1. CrMnSi4 [C222], double counting: fixed, bands: r2scan, kelvin: 600: r²SCAN+DMFT at 600 K with a fixed double counting, paramagnetic, with an assumed rate for phonons DMFT resistivity at 600 K 402 micro-ohm cm
2. Co3Sn2V2 [P-4m2]: r²SCAN+DMFT at 600 K with a fixed double counting, paramagnetic, with an assumed rate for phonons (remark: with mostly assumed scattering) DMFT resistivity at 600 K 273 micro-ohm cm